First-principles data

crystal, symmetry, method, result
La4InTe2Se, "P2/m, no. 10", r²SCAN+rVV10, Im ε_inter at ħω = 0.5 eV 24; Im ε_inter at ħω = 0.75 eV 24; Im ε_inter at ħω = 1 eV 19; Im ε_inter at ħω = 1.25 eV 14; Im ε_inter at ħω = 1.5 eV 11; Im ε_inter at ħω = 2 eV 7.4
Gd2Ir2Cu, "Immm, no. 71", DFT (r2SCAN), Im ε_inter at ħω = 3 eV 16; Im ε_inter at ħω = 5 eV 7.8